First-principles data

Compound & Symmetry & Case & Method & Result \\
\hline
(11-20)-oriented Co3Cu5 surface & R-3m, No. 166 & 3.7 Å film & r2SCAN & density of states within about 0.2 eV of the Fermi level 0.575 states/eV per atom; largest spin moment on one atom 2.094 μB \\
NiAuSn6 & C2/m & Pb substituting for Sn (site 3 of 4), 1 in 24 & MACE-MPA-0 (machine-learned potential) & substitution energy 0.24 eV \\
(101)-oriented Ba2Zn surface & I4/mcm, No. 140 & 13.7 Å film & optPBE-vdW & work function 2.69 eV \\
Rb2NaRhBr6 & P-3m1 & (10-10) surface, 12.7 Å film & vdW-DF-cx & electron affinity 3.33 eV \\